{"compound": "Ge7Si9", "space_group": "Pm", "method": "r2SCAN+SOC", "remark": "The undoped crystal's own electrons and holes change the coefficient by 10 μV/K or more up to 10¹⁸ per cm³ at 600 K and up to 10¹⁹ at 900 K, and the second set's often at heavier doping and lower temperature too. Those values hang on the gap, and on giving electrons and holes the same relaxation time. r2SCAN usually makes a gap too narrow. HSE06 gives these bands a gap of 0.95 eV", "undoped σ/τ along the least conducting axis at 300 K [×10¹⁸ per Ω m s]": 7.1e-06, "undoped σ/τ along the least conducting axis at 600 K [×10¹⁸ per Ω m s]": 0.012, "undoped σ/τ along the least conducting axis at 900 K [×10¹⁸ per Ω m s]": 0.20}